Computed values

| Compound | Space group | Case | Method | Remark | Result |
|---|---|---|---|---|---|
| reaction Al(hfac)I2* → Al(hfac)I* + I* on Al/Cu-terminated θ-CuAl2(101) | - | hfac: hexafluoroacetylacetonate | r2SCAN+rVV10//rev-vdW-DF2 | the same calculation in rev-vdW-DF2 missed its lab check | reaction barrier measured from the adsorbed reactant 0.10 eV; transition-state energy relative to the gas-phase reactant -1.97 eV |
| monoclinic HfO2 | P21/c | Ba on Hf's site next to W on Hf's site, charge -2, spin 1, about C1 symmetry, nucleus: Hf with 7 O at 1.93 to 2.48 Å, 3.53 Å from the atom with the most spin | DD-PBE0 on HSE06 geometries | - | ∫(ρ↑ − ρ↓) dV over the atom's Voronoi cell 0.018 electrons |
| one Cl atom on free-standing monolayer h-BN with a six-atom pore (one ring) whose 6 edge atoms are each terminated by one H | - | at the transition state for permeation | r2SCAN+rVV10 | - | computed Γ–Γ electronic gap with 72 membrane atoms per supercell 1.19 eV |
| interstitial Au in amorphous Ru50Zr50 | - | starting positions at the largest voids, after relaxation, mean over sites | RPBE on r2SCAN geometries | not checked against measurements; a learned potential made the glass | incorporation energy with respect to bulk Au -0.33 eV; transition-state solution energy for the easiest hop, relative to bulk gold 0.59 eV |
| cobalt aluminide | Pm-3m | isolated [110] nanowire with a diameter of 1.74 nm, made, modeled as a periodic Al42Co42 cell of 84 atoms | r2SCAN on rescaled PBEsol geometries | - | max. site magnetic moment 1.72 Bohr magnetons; minimum local magnetic moment (negative if antiparallel to the largest) -1.71 Bohr magnetons; Σμ_i over all atoms in the 84-atom cell 7.49 Bohr magnetons |
| Zr | P63/mmc | dissolved Au | PBEsol on r2SCAN geometries | the same calculation in r2SCAN missed its lab check on differences between solutes | equilibrium activation enthalpy of vacancy-assisted diffusion, with its most stable site as the zero of energy 3.00 eV |
| w-aluminum nitride | - | Si incorporated on the Al sublattice complexed with a vacancy on the Al sublattice, charge 0, spin 1, about C1 symmetry, nucleus: Al with 4 N at 1.87 to 1.89 Å, 3.79 Å from the atom with the most spin, mean of 2 alike | DFT-HSE06 | - | quadrupole coupling constant CQ(²⁷Al) 3.11 MHz; η_EFG 0.66; ∫(ρ↑ − ρ↓) dV over the atom's Voronoi cell 0.000 electrons; s-orbital spin population in the atom's PAW sphere -0.003 electrons; net p-electron spin within the atom's projector augmented-wave sphere -0.005 electrons; integrated d spin density inside the atomic PAW sphere 0.004 electrons |
| α-cristobalite SiO2(101) with a single-silanol density of 4.9 nm⁻² | - | band of the Hf-Cl stretch of Cl bonded to Hf (one mode per cell) at the reacting site after the step O-HfCl3* + H2 → O-HfHCl2* + HCl (earlier: HfCl4 binds at O-H and loses Cl as HCl), slab model with a cell area of 1.6 nm² | HSE06-D3(BJ) | the product may have lower forms | average bond length for the stretching mode 2.314 Å |
| cobalt disilicide | Fm-3m | Rh diffusing by the vacancy mechanism, substitutional on the Co site, paired with V_Co | RPBE on r2SCAN geometries | the same calculation in r2SCAN missed its lab check; an upper bound | activation energy of diffusion at a fixed vacancy concentration 2.20 eV |
| the reaction Ru(cyclo[CCHCHCHCH])* → Ru* + cyclo[CCHCHCHCH]* on Al/Ru-terminated RuAl(110) | - | - | harmonic transition-state theory on rev-vdW-DF2 | this method missed its lab check on barriers; an adsorbate's ring lies on the surface, and has nearly left its metal; no saddle, and the path may rise further | log10 k_fwd (s⁻¹) at 200 °C -3.9; log10 k_fwd (s⁻¹) at 300 °C -0.8; log10 k_fwd (s⁻¹) at 400 °C 1.3 |
| α-alumina | - | Ca incorporated on the Al sublattice complexed with Si incorporated on the Al sublattice, defect charge of 0 | DFT-r2SCAN | such values missed their lab check, which had only other elements | initial-state Al 2p core-level shift (CLS) in binding energy vs. pristine bulk, mean over 2 atoms 2.8 Å from the defect centre 0.00 eV; initial-state Al 2p core-level shift (CLS) in binding energy vs. pristine bulk, mean over 3 atoms 3.0 Å from the defect centre 0.00 eV |
| a-GaZnO (Ga:Zn = 5:1) | - | Ga atom (bonded to 5 O; 2.90 Å from the defect) at an O vacancy holding two H (charge +2; as one H on metal and a hydroxyl; the missing O was bonded to 3 Ga; nearest metals Ga at 1.8 Å, Ga at 2.0 Å, Ga at 2.2 Å, Ga at 3.1 Å and Zn at 3.6 Å) | HSE06 on r2SCAN geometries | such values missed their lab check; a learned potential made the glass | quadrupole interaction constant C_Q of the ⁷¹Ga nucleus 21.0 MHz |
| wurtzite GaN | P63mc | B on Ga's site next to Fe on Ga's site, charge -1, spin 2, about C1 symmetry, nucleus: Ga with 4 N at 1.91 to 1.97 Å, 3.23 Å from the atom with the most spin, mean of 2 alike | DFT-HSE06 | - | CQ(⁶⁹Ga) -12.7 MHz; η_EFG 0.23; ∫(ρ↑ − ρ↓) dV over the atom's Voronoi cell 0.006 electrons; s-orbital spin population in the atom's PAW sphere 0.002 electrons; net p-electron spin within the atom's projector augmented-wave sphere 0.003 electrons; integrated d spin density inside the atomic PAW sphere 0.002 electrons |
| molybdenum monocarbide | P-6m2 | Pt diffusing by the vacancy mechanism, substitutional on the C site, paired with V_C | DFT-r2SCAN | this method missed its lab check; an upper bound | activation energy of diffusion at a fixed vacancy concentration 2.23 eV |
| Li-Ga codoped zincblende ZnO with 25% and 25% of the cations replaced, respectively | - | σ = 0, single SQS configuration, Zn24Li12Ga12O48 | DFT-r2SCAN | the same calculation in HSE06 missed its lab check | computed energy gap (counting any defect levels) 1.30 eV |
| bixbyite indium oxide | Ia-3 | N incorporated on the O sublattice complexed with Sn incorporated on the In sublattice, charge +1, spin 1/2, on the In site with 6 O at a mean 2.18 Å, about C1 symmetry, nucleus: In with 5 O at 2.13 to 2.33 Å and 1 N at 2.22 Å, 2.22 Å from the atom with the most spin | DFT-HSE06 | the isotropic part lacks core polarization | A(¹¹⁵In) principal value (smallest in magnitude) -139 MHz; intermediate-magnitude principal value of the ¹¹⁵In hyperfine tensor -140 MHz; principal ¹¹⁵In hyperfine coupling constant of largest magnitude -149 MHz |